Calculated properties

Si(111), with one Br on each top Si atom, etch step (*Si)3SiBr + Br(g) → (*Si)2SiBr2 + *Si• (Br• breaking the Si-Si back bond), 1.15 nm² cell; HSE06-D3(BJ)//r²SCAN+rVV10 (remark: this method missed its lab check on barriers; a higher saddle may lie on the way; a ligand bridges two atoms, which the equation doesn't show; a lower path may exist; its electronic state is in doubt; other bonds change too; semilocal DFT tends to lower or remove radicals' barriers; the product isn't quite the equation's; the saddle covers only part of the step); activation energy of the reverse reaction: 0.18 eV
an As dangling bond (backed by one As, one Ga and one In) near the interface of Al2O3 on As-terminated In0.5Ga0.5As(001), 1.4 Å into the In0.5Ga0.5As from interface 2, the lower As-terminated (001) face of In0.5Ga0.5As against Al2O3, total charge 0, reaction: As• + H2 → As-H + H; r²SCAN+rVV10 (remark: one path at one site in one model; a route with other bond changes is lower; the released atom ends up bonded, not free; the end was held apart, and is no minimum; a doubtful saddle; no saddle lies above both ends; not checked against measurements); reverse reaction barrier: 0.00 eV
clean (110) facet of rutile-structured TiO2, ligand transfer O* + CCl4 → O-CCl3* + Cl*, which hands Cl to a top Ti atom (originally bonded to 5 O), 1.15 nm² cell; rev-vdW-DF2//r²SCAN+rVV10 (remark: not checked against measurements; other bonds change too; sensitive to the slab's thickness; the saddle may be that of another motion); activation energy of the reverse reaction: 2.92 eV
regular Si-Si bond site in the near-interface region of SiO2 on (001)-oriented Si0.75Ge0.25 pseudomorphically strained to Si, 1.6 Å into the Si0.75Ge0.25 from interface 1, total charge 0, reaction: Si-Si + HF → Si-F + H-Si; HSE06 (remark: one path at one site in one model; the products have a lower arrangement; not checked against measurements); reverse reaction barrier: 1.68 eV; energy of the final state relative to the initial state: 0.46 eV
silicon dangling bond with two Si neighbors and one O neighbor, near the interface of a HfO2/SiO2 bilayer on Si(001), 0.5 Å into the Si from interface 4, the lower (001) face of Si against SiO2, total charge 0, reaction: Si-H + H′2 → Si-H′ + HH′; RPBE (remark: one path at one site in one model; the same calculation in HSE06 missed its lab check); reverse reaction barrier: 2.26 eV
β-Si3N4(0001) with 6.0 NH2 and 6.0 NH per nm², reaction N-SiH2(NEt2)* + H → N-SiH2* + HNEt2 (ligand's removal by a hydrogen atom; following N-H* + SiH2(NEt2)2 → N-SiH2(NEt2)* + HNEt2; the grafted Si is bonded to one NH of the surface), 1.50 nm² cell; HSE06-D3(BJ)//r²SCAN+rVV10 (remark: not checked against measurements; its electronic state is in doubt; the saddle covers only part of the step); reverse reaction barrier relative to the adsorbed product state: 0.17 eV
an N vacancy near the interface of Si3N4 on Si(001), 0.1 Å into the Si from interface 1, total charge +2, reaction: H in the N vacancy → the vacancy + H on a nearby anion; HISS (remark: one path at one site in one model; the products have a lower arrangement; not checked against measurements); reverse reaction barrier: 1.43 eV; energy of the final state relative to the initial state: 1.22 eV
clean GaAs(001)-β2(2×4), reaction GaCl3(g) → GaCl2* + Cl* (dissociative adsorption; GaCl2 goes to the Ga atom and Cl to the As atom) at a threefold atom at the trench's edge and the dimer atom that it bears (bare Ga and bare As), 2.55 nm² cell; RPBE//r²SCAN+rVV10 (remark: r2SCAN+rVV10 missed its lab check on barriers; one fragment hasn't reached its own site; other bonds change too); activation energy of the reverse reaction: 0.07 eV